Calculated properties

[PBEsol ΔSCF on r2SCAN+rVV10 geometries] SiO2(101) (α-cristobalite, single SiOH: 4.9 nm⁻²), C atom (in a molecule with no bond to the surface; bonded to 3 H and N) of intact adsorbed HNEtMe, 0.61 nm⁻² coverage (remark: not checked against measurements; at best metastable, as a reacted form is lower): core-level C 1s binding-energy shift (relative to C bonded to 3 H and N in gaseous HNEtMe) = 0.32 eV